Calculated properties

According to r2SCAN+rVV10, Fm-3m Au(111) on Pbca HfO2(011) has a minimum interfacial distance of 2.21 Å and a dipole potential step across the interface of 0.48 eV.
At the r2SCAN+rVV10 with HSE06 band edges level, ZnSe(110) [F-43m] on AlInAs$_2$(100) [P-4m2] [zincblende (110)], coincidence cell 3 (remark: this method missed its lab check) shows a ΔE$_v$ (film relative to the substrate) of -0.80 eV and a ΔE$_c$ (film relative to the substrate) of 0.14 eV.
According to r2SCAN+rVV10, Sb(0001)/HfGeO$_4$(112) has a metal–substrate distance of 1.71 Å.
According to r2SCAN, PtTe2 on ZnO(10-10) has an interfacial energy σ of 1.42 J/m2.
At the r2SCAN+rVV10 level, P4/mmm NbRu(101) on P42/mnm IrO2(100) shows an interfacial work of separation of 4.74 J/m2, a minimum interfacial distance of 2.06 Å and a contact potential difference Φ(film) − Φ(substrate) of -1.71 eV.
According to r2SCAN+rVV10, the TmAu(110) [Pm-3m]/CaCrO$_4$(101) [I4$_1$/amd] interface (remark: this method failed a lab check: work of separation) has an interfacial work of separation of 3.20 J/m2.
According to r2SCAN+rVV10 with dielectric-dependent hybrid r2SCAN band edges, F-43m AlP(100) on F-43m CuCl(100), fit 2 (remark: this method missed its lab check) has a ΔE$_v$ (film relative to the substrate) of -0.06 eV and a ΔE$_c$ (film relative to the substrate) of -0.56 eV.
At the r2SCAN+rVV10 level, the Cs(100) [Im-3m]/NdGa$_2$(10-12) [P6/mmm] interface shows an interfacial work of separation of 1.07 J/m2, a minimum interfacial distance of 3.71 Å and a contact potential difference Φ(film) − Φ(substrate) of -2.24 eV.
According to r2SCAN with HSE06 band edges, ErSi/InGaP$_2$(001) (remark: this method failed a lab check: a barrier's change between two contacts on one III–V crystal; this method failed a lab check: a barrier's change between two nitrides or other such compounds on Si or Ge; 4f levels left out) has a Φ$_{Bn}$ of 0.54 eV and a Φ$_{Bp}$ of 1.19 eV.
According to r2SCAN with HSE06 band edges, the amorphous Al$_2$O$_3$/Ru$_3$Al interface (remark: a learned potential made the glass; doubtful) has a Φ$_{Bp}$ of 3.969 eV.
At the r2SCAN+rVV10 with HSE06 band edges level, CaCl$_2$(010) [Pnnm] on MgI$_2$(0001) [P-3m1] shows a ΔE$_v$ (film relative to the substrate) of -1.96 eV and a ΔE$_c$ (film relative to the substrate) of 0.95 eV.
At the r2SCAN+rVV10 level, Pnma Sb2Se3(100) on R3c BiFeO3(11-20) shows an interfacial work of separation of 0.55 J/m2, a minimum interfacial distance of 2.15 Å and a dipole potential step across the interface of -0.35 eV.
According to r2SCAN, Cu/GaN(0001) has an interfacial energy σ of 1.74 J/m2.
According to r2SCAN+rVV10 with HSE06 band edges, MnPd(001) [P4/mmm] deposited on RuS$_2$(100) [Pa-3] (remark: this method failed a lab check: a barrier's change between two metals on one substrate) has a Φ$_{Bn}$ of 0.09 eV and a Φ$_{Bp}$ of 1.66 eV.
At the r2SCAN+rVV10 level, the Ta$_2$Se$_3$(10-1) [P2$_1$/m]/SrCaSi(100) [Pnma] interface shows a minimum interfacial distance of 2.97 Å and a dipole potential step across the interface of 2.26 eV.
At the r2SCAN+rVV10 with HSE06 band edges level, In$_2$Ge$_2$O$_7$(110) [C2/m] on Te(10-10) [P3$_1$21] shows a ΔE$_v$ (film relative to the substrate) of -3.70 eV and a ΔE$_c$ (film relative to the substrate) of -0.24 eV.
At the r2SCAN level, Sm/4H-SiC(0001) shows an interfacial energy σ of 0.54 J/m2.
According to r2SCAN+rVV10, Cu(111)/ReB$_2$(10−10) has an interfacial work of separation of 3.89 J/m2, an interfacial work of adhesion (bounded above by 2γ of the metal) of 3.71 J/m2, a contact angle of 0 degrees and a metal–substrate distance of 1.88 Å.
At the r2SCAN+rVV10 with HSE06 band edges level, MnBi(10-10) [P6$_3$/mmc] deposited on LaP(100) [Fm-3m] (remark: this method failed a lab check: a barrier's change between two metals on one substrate) shows a Φ$_{Bn}$ of -0.43 eV and a Φ$_{Bp}$ of 0.50 eV.
At the r2SCAN+rVV10 with HSE06 band edges level, Fd-3m MgCu2(111) on Fm-3m BaF2(111) (remark: this method failed a lab check: a barrier's change between two metals on one substrate) shows a Φ$_{Bn}$ of 2.22 eV and a Φ$_{Bp}$ of 6.62 eV.
At the r2SCAN with HSE06 band edges level, Zr$_2$Cu/GaAs(001) (remark: this method failed its lab check) shows a Φ$_{Bn}$ of 0.43 eV and a Φ$_{Bp}$ of 0.79 eV.
At the r2SCAN+rVV10 with HSE06 band edges level, Cu(001) on AlF3(01−12) (rhombohedral trifluoride structure) shows a Φ$_{Bn}$ of 1.97 eV.
At the r2SCAN+rVV10 with HSE06 band edges level, Ho(0001) [P6$_3$/mmc] deposited on HgCdO$_2$(100) [C2/m] (remark: this method failed a lab check: a barrier's change between two metals on one substrate; 4f levels left out) shows a Φ$_{Bn}$ of -0.03 eV and a Φ$_{Bp}$ of 1.88 eV.
At the HSE06+SOC level, Ge0.6875Si0.3125/Si, (001) orientation, at the in-plane lattice constant of Ge0.6875Si0.3125 shows a ΔE$_c$ (second layer relative to the first layer) of -0.621 eV, a ΔE$_v$ (first layer relative to the second layer) of 0.359 eV, a calculated energy gap of the first layer of 0.931 eV and a calculated energy gap of the second layer of 0.669 eV.